First-principles data

- reaction Al(N(CH3)2)(hfac)* → Al(N(CH3)2)* + hfac* on Al/Cu-terminated η2-CuAl(001) (axes b < c < a), hfac: hexafluoroacetylacetonate: rev-vdW-DF2 (remark: this method puts whole depositions too far uphill) ΔE_rxn (species adsorbed separately) 0.81 eV
- decomposition of SiHCl3* to SiHCl2* + Cl* over silicon-terminated C54 TiSi2(111) with additional preadsorbed silicon (8.8 atoms/nm²), simulation cell of 1.36 nm² in the surface plane: rev-vdW-DF2 (remark: not checked against measurements) ΔE_rxn (species adsorbed separately) -0.48 eV
- Mo(N(CH3)2)4(NH3)* → Mo(N(CH3)2)4(NH2)* + H* on Mo/N-terminated β-Mo2N(001): r2SCAN+rVV10//rev-vdW-DF2 (remark: this method puts whole depositions too far uphill; may include the slab's own magnetism) ΔE_rxn (species adsorbed separately) -1.38 eV
- reaction C2H5* → C2H4* + H* on Al-terminated Al3Ta(110) precovered with 4.3 C2H5 per nm², simulation cell of 1.4 nm² in the surface plane: RPBE//rev-vdW-DF2 (remark: not checked against measurements) ΔE_rxn (species adsorbed separately) -0.24 eV
- amorphous Si3N4 surface terminated with 4.3 NH2 and 4.3 NH per nm², etch step (*N)2(*NH)Si(OH) + H2O(g) → (*N)2Si(OH)2···*NH2 (H2O adding across the Si-N back bond (to *NH)), Si centre, starting bond lengths Si–O 1.64 Å, Si–N 1.71, 1.79 and 1.86 Å, surface area per cell 1.16 nm²: RPBE//r2SCAN+rVV10 (remark: not checked against measurements; its edge-sharing tetrahedra may be unusually reactive; one patch of a glass that a learned potential made; one site of one small amorphous model; other bonds change too; the surface is metastable, as it has a lower form) energy change on forming the product from the separated reactants -0.62 eV
- the reaction Al(CH3)3* → Al(CH3)2* + CH3* on Al/Ni-terminated NiAl(110) precovered with 22.4 Ni per nm², 0.94 nm² cell: RPBE//rev-vdW-DF2 (remark: this method puts whole depositions too far uphill; the surface itself rearranges; the program warned about an electronic state; the layer rearranges into a higher form than its reference, and a lower one may exist; an adsorbed state may be short-lived; the layer rearranges into a lower form than its reference) ΔE_rxn (species adsorbed separately) 0.06 eV
- surface decomposition of AlHCl* to AlCl* + H* on the Al termination of Ni2Al3(10-11): rev-vdW-DF2 (remark: this method puts whole depositions too far uphill) ΔE_rxn (species adsorbed separately) -0.21 eV
- reaction RhCp(CO)2* → Rh(cyclo[CCHCHCHCH])(CO)2* + H* on Rh(100): optB88-vdW//rev-vdW-DF2 (remark: this method puts whole depositions too far uphill; an adsorbate's ring lies on the surface, and has nearly left its metal) ΔE_rxn (species adsorbed separately) -0.58 eV
- amorphous Ta3N5, reaction Ta-N + CH3OH → Ta-OCH3 + H-N of one molecule with one Ta-N bond, lowest found in a search over such bonds: r2SCAN on r2SCAN+rVV10 geometries (remark: the same calculation in r2SCAN+rVV10 missed its lab check on reaction energies; a learned potential made the glass; the search is unsure in glasses with a metal; the attacked bond doesn't fully break) energy of reaction from the separated gas molecule and glass, negative when energetically favored 0.54 eV
- Si3H8* dissociation to SiH3SiH2* and SiH3* on the Si-terminated Mo3Si(110) surface at a precoverage of 7.4 Br nm⁻², simulation cell of 1.35 nm² in the surface plane: optB88-vdW//rev-vdW-DF2 (remark: not checked against measurements; it may split as it lands; the layer rearranges into a higher form than its reference, and a lower one may exist; an adsorbed state may be short-lived) ΔE_rxn (species adsorbed separately) 0.93 eV
- splitting of surface-bound H2O into surface-bound OH and H on the iridium (211) surface already carrying 1.6 ethylcyclopentadienyl ligands per square nanometer, simulation cell of 1.82 nm² in the surface plane: RPBE//rev-vdW-DF2 (remark: not checked against measurements) ΔE_rxn (species adsorbed separately) -0.68 eV
- CCHCHO(ads) → CHCHC(ads) + O(ads) on the Pt(111) surface: r2SCAN+rVV10//rev-vdW-DF2 (remark: not checked against measurements) ΔE_rxn (species adsorbed separately) 0.65 eV
- diamond(001)-2×1, otherwise covered with H, reaction F* + H* → HF(g) (recombinative desorption) at the two atoms of one dimer (C-F and C-H), 1.01 nm² slab cell: rev-vdW-DF2//r2SCAN+rVV10 (remark: not checked against measurements) ΔE to the non-interacting products (reaction energy) 2.94 eV, ΔE_rxn (adsorbed products, before desorption) 2.48 eV, product desorption energy 0.45 eV
- the reaction ZrF* → Zr* + F* on Al-terminated D023-ZrAl3(110): r2SCAN+rVV10//rev-vdW-DF2 (remark: this method puts whole depositions too far uphill) ΔE_rxn (species adsorbed separately) 0.66 eV
- cyclo[CH(SiH)CHCHCHCH]* + * → cyclo[CH(Si)CHCHCHCH]* + H* on Mo/Si-terminated MoSi2(110) of the tetragonal polymorph: RPBE//rev-vdW-DF2 (remark: not checked against measurements) ΔE_rxn (species adsorbed separately) 0.09 eV
- SiH2(CH3)2(ads) → SiH(CH3)2(ads) + H(ads) on the W(110) surface: RPBE//rev-vdW-DF2 (remark: not checked against measurements) ΔE_rxn (species adsorbed separately) -0.25 eV
- RuAl(110) with 1.0 fluorine atoms per square nanometre on the terrace, etch step *RuF2 + *F → RuF3(g) (the Ru is an adatom, and takes F from the terrace), lateral cell area of 1.00 nm²: r2SCAN+rVV10 (remark: not checked against measurements; a structure isn't fully relaxed; r2SCAN+rVV10's magnetism here may be an artefact; the open-shell product is less sure) ΔE_r for forming the separated products 5.40 eV, E_des of the gaseous product 4.58 eV, product desorption energy, starting from its lowest-energy adsorption mode found 5.19 eV
- SiH2I2* → SiHI2* + H* elementary reaction on Si-terminated IrSi ((011) facet, axes b < a < c) with an F precoverage of 5.1 per nm², simulation cell of 1.57 nm² in the surface plane: rev-vdW-DF2 (remark: not checked against measurements; it may split as it lands) ΔE_rxn (species adsorbed separately) -1.72 eV
- Ge(100)-(2×1), with one I on each dimer atom, etch step (*Ge)2(*GeI)GeI + I(g) → (*Ge)2GeI2 + *GeI• (I• breaking the Ge-Ge dimer bond), 1.28 nm² cell: HSE06-D3(BJ)//r2SCAN+rVV10 with a ωB97M-V cluster correction (remark: not checked against measurements; a ligand bridges two atoms, which the equation doesn't show; other bonds change too; the product isn't quite the equation's; without the halogen atom's spin-orbit coupling) energy of the product relative to the separated reactants 0.12 eV
- reaction Si2H6* → 2 SiH3* on Ni/Si-terminated NiSi(111) precovered with 0.6 iPr-dad per nm², 1.54 nm² cell, iPr-dad: 1,4-diisopropyl-1,4-diazabutadiene: RPBE//rev-vdW-DF2 (remark: not checked against measurements; an adsorbed state may be short-lived) ΔE_rxn (species adsorbed separately) -1.62 eV
- amorphous phase of GeSe2, reaction Ge-Se + H2S → Ge-SH + H-Se of one molecule with one Ge-Se bond, 3 typical bonds, averaged: r2SCAN+rVV10 (remark: this method missed its lab check on reaction energies; a learned potential made the glass; at some sites it includes a lasting rearrangement of the glass) energy of reaction from the separated gas molecule and glass, negative when energetically favored 0.49 eV
- OH-covered bixbyite In2O3(111), bridging OH site density 3.4 per nm², reaction OH* + HCOOH → O2CH* + H2O (surface group's replacement), 1.78 nm² slab cell: rev-vdW-DF2//r2SCAN+rVV10 (remark: not checked against measurements; the product isn't quite the equation's) energy of reaction between isolated reactants and isolated products -0.70 eV, reaction energy from separated reactants to adsorbed products, before desorption -1.26 eV, product desorption energy 0.56 eV
- N2H4* → NH2NH* + H* step on the (0001) facet of Ru precovered with 1.3 DMPD per nm², 1.59 nm² cell, dmpd: 2,4-dimethylpentadienyl: rev-vdW-DF2 (remark: not checked against measurements) ΔE_rxn (species adsorbed separately) -0.71 eV
- otherwise clean GaP(110), reaction AsH2* + H* → AsH* + H2(g) (elimination from an adsorbed fragment; the group's H leaves with the other site's H) at two bonded surface atoms (Ga-AsH2 and P-H), 1.25 nm² cell: RPBE//r2SCAN+rVV10 (remark: not checked against measurements) E(separated products) − E(initial state) 0.51 eV, reaction energy with the products still adsorbed 0.56 eV, gaseous product desorption energy -0.04 eV